formula	case	method	remark	result
parallel bilayer of HfS2 on H-MoTe2 in AbA AbC stacking	sites labeled bottom to top, uppercase for anions and lowercase for cations, strained to the same lattice parameter	rev-vdW-DF2	not checked against measurements; rough, as the gap is nearly or fully closed; sensitive to the choice of valence shells	relative energy vs. AbA BcA stacking 82.26 meV per unit cell; vertical distance between the nearest atomic planes of adjacent layers 3.741 angstrom
parallel bilayer of MgCl2 on H-MoTe2 with its upper layer shifted 5/12 of the cell's long diagonal from AbA AbC stacking	sites lettered from the bottom, anions in capitals, strained to a common lattice, AbA BcA is at 1/3	r2SCAN+rVV10	not checked against measurements	relative energy vs. AbA BcA stacking 6.52 meV per unit cell; vertical distance between the nearest atomic planes of adjacent layers 3.511 angstrom; potential step ΔV (upper minus lower vacuum) 153.3 mV
parallel bilayer of ZrS2 on H-MoTe2 midway between AbA BcA and AbA CaB stacking	sites labeled bottom to top, uppercase for anions and lowercase for cations, strained to the same lattice parameter	rev-vdW-DF2	not checked against measurements; rough, as the gap is nearly or fully closed; sensitive to the choice of valence shells	relative energy vs. AbA BcA stacking 32.26 meV per unit cell; vertical distance between the nearest atomic planes of adjacent layers 3.275 angstrom
parallel bilayer of PtS2 on H-MoTe2 in AbA CaB stacking	sites labeled bottom to top, uppercase for anions and lowercase for cations, strained to the same lattice parameter	LDA	not checked against measurements	relative energy vs. AbA BcA stacking 34.04 meV per unit cell; vertical distance between the nearest atomic planes of adjacent layers 3.028 angstrom; potential step ΔV (upper minus lower vacuum) -258.7 mV; interlayer shear frequency ωS in the rigid-layer model 17.9 cm^-1; rigid-layer breathing mode frequency 28.3 cm^-1